Calculated properties

We ran r²SCAN on Ag3Sn (Pmmn) (D0a structure, axes b < c < a, in shear on (010) along [100], other stresses relaxed) and found that its Ag-Sn bond length (most elongated bond of this type) under a shear strain of 10.5% is 3.146 Å, its Ag-Sn bond length (most elongated bond of this type) under a shear strain of 12.1% is 3.180 Å, its Ag-Sn bond length (most elongated bond of this type) under a shear strain of 14% is 3.222 Å and its Ag-Sn bond length (most elongated bond of this type) under a shear strain of 17.5% is 3.301 Å.